Calculated properties

According to PET-OMAD-S (machine-learned potential), Ga4N3P [Cm, No. 8] has a GH of 66.95 GPa, an E_VRH of 172.9 GPa, a Poisson's ratio νH in the Hill approximation of 0.291, an estimated Vickers hardness (empirical correlation) of 10.11 GPa, a longitudinal wave velocity of the polycrystalline aggregate of 6.446 km/s and a polycrystalline shear wave velocity of 3.499 km/s.
According to SevenNet-0 (machine-learned potential), Ba2ZnGe [Fm-3m, No. 225] has a GH of 7.90 GPa, an E_VRH of 20.99 GPa, a c11 of 27.23 GPa, a c12 of 17.02 GPa, a c44 of 10.58 GPa and a Poisson's ratio νH in the Hill approximation of 0.329.
At the SevenNet-l3i5 (machine-learned potential) level, K3LuBr6 [R3, No. 146] shows a GH of 4.51 GPa, an E_VRH of 12.15 GPa, a c11 of 20.32 GPa, a c12 of 12.29 GPa, a c13 of 10.20 GPa and a c33 of 15.85 GPa.
According to PET-MAD-S 1.6 (machine-learned potential), Ca2ZnF6 [P-3m1, No. 164] has a GH of 37.51 GPa, an E_VRH of 100.0 GPa, a c11 of 134.0 GPa, a c12 of 72.73 GPa, a c13 of 81.95 GPa and a c33 of 169.6 GPa.
According to SevenNet-0 (machine-learned potential), AlB2P2As [Imm2, No. 44] has a GH of 41.56 GPa, an E_VRH of 110.2 GPa, a Poisson's ratio νH in the Hill approximation of 0.326, an estimated Vickers hardness (empirical correlation) of 6.275 GPa, a longitudinal wave velocity of the polycrystalline aggregate of 6.835 km/s and a polycrystalline shear wave velocity of 3.474 km/s.
At the PET-OMAD-S (machine-learned potential) level, Ta2WTi [F-43m, No. 216] shows a GH of 27.70 GPa, an E_VRH of 78.99 GPa, a c11 of 206.9 GPa, a c12 of 163.2 GPa, a c44 of 32.46 GPa and a Poisson's ratio νH in the Hill approximation of 0.426.
At the PET-OMat-S (machine-learned potential) level, Al3PAsSb [P3m1, No. 156] shows a GH of 34.45 GPa, an E_VRH of 87.21 GPa, a c11 of 110.3 GPa, a c12 of 36.64 GPa, a c13 of 34.72 GPa and a c33 of 126.0 GPa.
According to MACE-MPA-0 (machine-learned potential), In5AlAs2Sb4 [P3m1] has a GH of 18.45 GPa, an E_VRH of 48.47 GPa, a c11 of 73.47 GPa, a c12 of 30.81 GPa, a c13 of 24.93 GPa and a c33 of 81.96 GPa.
At the SevenNet-l3i5 (machine-learned potential) level, TiCu2 [Fd-3m] shows a GH of 50.16 GPa, an E_VRH of 134.4 GPa, a ΔE relative to P6/mmm of 57.45 meV atom⁻¹, a Poisson's ratio νH in the Hill approximation of 0.340, a longitudinal wave velocity of the polycrystalline aggregate of 5.373 km/s and a polycrystalline shear wave velocity of 2.646 km/s.
According to PET-OMat-S (machine-learned potential), EuAg3Ga [I4mm] (remark: doubtful: it relaxed to a cell whose proportions differ from the given one's by over 8%) has a GH of 11.56 GPa, an E_VRH of 32.40 GPa, a c11 of 59.99 GPa, a c12 of 45.92 GPa, a c13 of 56.58 GPa and a c33 of 79.92 GPa.
According to GGA-PBEsol, GaIn2B2N5 [Cm, No. 8] has a GH of 89.23 GPa, an E_VRH of 234.2 GPa, a highest zone-center phonon frequency of the computed cell of 934.3 cm⁻¹, a Poisson's ratio νH in the Hill approximation of 0.313, a longitudinal wave velocity of the polycrystalline aggregate of 7.146 km/s and a polycrystalline shear wave velocity of 3.731 km/s.
According to PET-MAD-S 1.6 (machine-learned potential), TaNbN2 [Pmm2] has a GH of 214.6 GPa, an E_VRH of 510.8 GPa, a Poisson's ratio νH in the Hill approximation of 0.190, a longitudinal wave velocity of the polycrystalline aggregate of 6.965 km/s, a polycrystalline shear wave velocity of 4.308 km/s and a Debye temperature derived from elastic moduli of 639.2 K.
At the GGA-PBEsol level, Rb2InSbTe4 [P2/m, No. 10] shows a GH of 14.07 GPa, an E_VRH of 36.27 GPa, a Poisson's ratio νH in the Hill approximation of 0.289, a longitudinal wave velocity of the polycrystalline aggregate of 2.976 km/s and a polycrystalline shear wave velocity of 1.620 km/s.
According to MACE-MPA-0 (machine-learned potential), Rb2CsTcO4 [I-4] has a GH of 6.23 GPa, an E_VRH of 17.06 GPa, a c11 of 49.98 GPa, a c12 of 15.86 GPa, a c13 of 18.61 GPa and a c33 of 18.59 GPa.
According to PET-OMat-S (machine-learned potential), InGa4Al3N8 [R3m, No. 160] has a GH of 102.0 GPa, an E_VRH of 254.1 GPa, a c11 of 323.9 GPa, a c12 of 94.07 GPa, a c13 of 71.99 GPa and a c33 of 371.8 GPa.
According to PET-OMAD-S (machine-learned potential), ZrTi2Si2 [P4/mbm, No. 127] has a GH of 94.51 GPa, an E_VRH of 228.8 GPa, a c11 of 291.0 GPa, a c12 of 57.42 GPa, a c13 of 75.62 GPa and a c33 of 197.4 GPa.